Computed values

crystal  space group  case  functional  remark  result
dysprosium oxide  Ia-3, No. 206  aluminum substitutional on dysprosium, Wyckoff 8a site, 6-fold coordinated by O, mean neighbour distance 2.28 Å  DFT-r2SCAN  -  net atomic charge of Al from Bader analysis, defect charge state +3 2.56 e; net atomic charge of Al from Bader analysis, defect charge state 0 2.58 e
RhCp adsorbed on Rh(111)  -  -  RPBE//rev-vdW-DF2  the same calculation in rev-vdW-DF2 missed its lab check  formation energy (reference species: Rh(s), CH₄(g), H₂(g)) 6.22 eV
H/Si(100)-(2×1) (1 ML, one H per dimer atom)  -  Cl atom (bonded to Si of the surface) of reacted SOCl2 (split into ClOS (on Si) and Cl (on Si)), at a coverage of 0.85/nm²  PBEsol ΔSCF on r2SCAN+rVV10 geometries  not checked against measurements; other products may be lower  ΔBE(Cl 2p3/2) vs. Cl bonded to S in SOCl₂(g) -2.47 eV
N at the coincidence-site interface joining Ru(0001) to TiN(001)  -  minimum-energy site, areal solute density 1/1.01 nm⁻², commensurate 16:11 surface cells, θ = 4.3°, ε(TiN) = 3.1%, -0.2%  DFT-r2SCAN  an idealized interface, with no sites tried inside the TiN  shortest N–Ru interatomic distance involving the solute 1.89 Å; shortest N–Ti interatomic distance involving the solute 1.96 Å; distance from the N solute to the nearest N atom 2.33 Å; Bader partial charge of the N impurity atom -1.15 e; Voronoi cell volume of the N solute 8.6 Å³
acac* → CH₃C(O)CC(CH₃)O* + H* on the Ir(211) surface  -  acac: acetylacetonate  harmonic transition-state theory on rev-vdW-DF2  this method missed its lab check on barriers  log10(k_f/s⁻¹) at 200 °C 8.3; log10(k_f/s⁻¹) at 300 °C 9.2; log10(k_f/s⁻¹) at 400 °C 9.8; log10 k_b (s⁻¹ per site, unit coverages) at 300 °C 4.9
gas-phase reaction Mo(cod)(CO)4 → Mo(cod)(CO)3 + CO  -  cod: 1,5-cyclooctadiene  a collision-limit estimate on CCSD(T)//PBE0-D3(BJ)  not checked against measurements  log₁₀ of the upper-bound high-pressure-limit rate coefficient in s⁻¹ at 200 °C 1.9; log₁₀ of the upper-bound high-pressure-limit rate coefficient in s⁻¹ at 300 °C 4.8; log₁₀ of the upper-bound high-pressure-limit rate coefficient in s⁻¹ at 400 °C 6.8
Ge3≡Ge• center near the Ge(001)/nitrided GeO₂ interface  -  0.9 Å deep in Ge, measured from interface 2  DFT-HSE06  one site in one model; one charge is only metastable; this method failed its lab check on Si and SiC  trap energy E_T − E_V for the +1/0 transition, referenced to the Ge valence band -0.34 eV; trap depth below the Ge conduction band, +1/0 transition 1.00 eV; Fermi level above the amorphous GeO₂ VBM at which charge states +1 and 0 have equal formation energy 3.01 eV; E_c − E(+1/0), amorphous GeO₂ 2.17 eV
OH-terminated amorphous Ta₂O₅ (4.7 OH nm⁻²)  -  reaction O-H* + MoO2Cl2 → O-MoO2Cl* + HCl at a full inhibitor layer of butanethiol (bound by BuSH + OH* → C4H9S* + H2O; 3.1 per nm²), less one molecule per cell,, 1.27 nm² surface unit cell  optB88-vdW//r2SCAN+rVV10  not checked against measurements; one patch of a glass that a learned potential made; the separated products may be too high; the slab has a lower form  reaction energy between isolated reactants and isolated products -0.44 eV
the reactant complex of the gas-phase protolysis MoF6 + (CH3)3CNH2 → Mo((CH3)3CNH)F5 + HF  -  singlet  r2SCAN-D4//ωB97X-D3(BJ)  not checked against measurements  relative enthalpy at 298 K (vs. separated reactants) -63.6 kJ/mol
β-silicon nitride  -  arsenic substitutional on nitrogen, N site surrounded by 3 Si atoms averaging 1.74 Å away, m_tot(q = -1) = 1 μB, m_tot(q = -2) = 0 μB, q = -2 not in its ground-state configuration  DFT-HSE06  one charge is never the lowest (negative U); such barriers missed their lab check, and real ones can be far lower  classical barrier for electron capture at charge state -1 (configuration-coordinate diagram) 0.15 eV; activation barrier for capture of an electron at charge -1, Marcus model 0.14 eV; Marcus barrier for valence-band hole capture by the -2 charge state 1.77 eV
gaseous ZnClBr  -  name: bromochlorozinc  ωB97M-V//ωB97X-D3(BJ)  not checked against measurements  adiabatic ionization energy (AIE) 10.89 eV; VEA 0.23 eV; adiabatic electron affinity (EA_a) 1.15 eV; vertical electron detachment energy of the anion 2.36 eV
rutile TiO₂ codoped with 4 Ga_Ti and 4 Sb_Ti per 8 f.u.  -  lowest-energy config. found, stress = 0, SG P-421m  r2SCAN+rVV10  not checked against measurements  O weight at the valence band maximum (VBM) 1; O weight at the conduction band minimum (CBM) 0.38; Sb weight at the conduction band minimum (CBM) 0.35; Ga weight at the conduction band minimum (CBM) 0.27
polar o-phase of ZrO₂ (Pca2₁)  -  film orientation (001), biaxial strain +2%, switching mode uniform, path via Pbcm with O through the cation planes  r2SCAN+rVV10  -  volume per cation site (TS) 33.63 Å³; theoretical E_gap (at the transition state) 3.99 eV
pristine (0001) facet of Ru  -  ordered monolayer of the carboxylic acid C5H10O2 (R-COOH → RCOO* + ½ H2, R = butyl), surface density 4.54 molecules per nm², 2 in each cell  rev-vdW-DF2  this kind of calculation missed its lab check; such tilts were far too large  mean chain tilt from the substrate normal 51.5 degrees
decomposition of chemisorbed or physisorbed CH₂CCH to surface-bound CHCCH and H on Co/Si-terminated CoSi₂(110)  -  -  harmonic transition-state theory on optB88-vdW//rev-vdW-DF2  the same calculation in rev-vdW-DF2 missed its lab check on barriers  log10(k_f/s⁻¹) at 200 °C 2.4; log10(k_f/s⁻¹) at 300 °C 4.3; log10(k_f/s⁻¹) at 400 °C 5.7; log10 k_b (s⁻¹ per site, unit coverages) at 300 °C 8.9
a 6-layer stack of H-MoTe2 in AbA BcB AbA BcB AbA BcB stacking  -  sites lettered from the bottom, anions in capitals  DFT (LDA)  not checked against measurements  unit-cell parameter frozen at the single-layer value 3.465 Å; change in electrostatic potential from the bottom vacuum to the top vacuum -70.5 mV; OOP 2D polarization (positive when pointing up) -0.624 pC/m